Simulation summary

When a vanadium dopant on a tungsten site in NaW2O5(AsO4) [P2_12_12_1, orthorhombic] (site 4a at 0.11 0.11 0.65, in the growth that favours it most) is calculated with r2SCAN with HSE06 band edges, the ΔE_f(q = +2) with the Fermi energy at the VBM is -1.06 eV and the ΔE_f(q = -1) with the Fermi energy at the VBM is 2.71 eV. When Pt on Zn's site in ZnInGaO4 [R3m] is calculated with r2SCAN with HSE06 band edges (remark: further charges may be stable), the N_unpaired (q = +3) is 1, the N_unpaired (q = +2) is 2, the N_unpaired (q = +1) is 1 and the N_unpaired (q = 0) is 0.00. When Si on As's site in MgAs2 [I4122] is calculated with r2SCAN with HSE06 band edges, the zero-phonon line for electron capture in charge state 0 is 0.84 eV, the Franck-Condon shift d_FC for capture of an electron by a center of charge 0 is 0.29 eV, the average phonon energy for electron capture in charge state 0 is 28 meV, the lower bound on the electron–phonon coupling strength (Huang–Rhys S) for electron capture at defect charge 0 is 10.5, the classical activation energy for non-radiative electron capture by a centre of charge 0 is 0.26 eV and the peak photon energy emitted if electron capture by the 0 charge state is radiative is 0.55 eV. When a neutral aluminum monovacancy in alpha-zinc aluminum sulfide (Al-rich) is calculated with r2SCAN, the formation energy is 6.84 eV. We ran r2SCAN with HSE06 band edges on Zr on Sc's site in SrSc2(SeO3)4 [P-1] (site 1e at 0.5 0.5 0, in the growth that favours it most) (remark: further charges may be stable) and found that its formation energy (E_F = E_g/2) is 0.98 eV. We ran r2SCAN with HSE06 band edges on Sc on Mg's site in Li2MgBr4 [Cmmm] and found that its N_unpaired (q = +1) is 0.00 and its N_unpaired (q = 0) is 1. We ran HSE06 on Si on In's site next to interstitial F in bixbyite In2O3 [Ia-3] (remark: the host may rearrange around Si_In–F_i(+1); Si_In–F_i can rearrange into a lower defect) and found that its net spin magnetic moment m_s at defect charge +1 is 1 Bohr magnetons. We ran r2SCAN with HSE06 band edges on an antimony dopant on a tin site in Tb3CuSnS7 [P6_3, hexagonal] (remark: 4f levels left out) and found that its E(+1/0) - E_VBM is 1.27 eV, its E_CBM - E(+1/0) is 1.30 eV, its E(0/-1) - E_VBM is 1.42 eV and its E_CBM - E(0/-1) is 1.14 eV.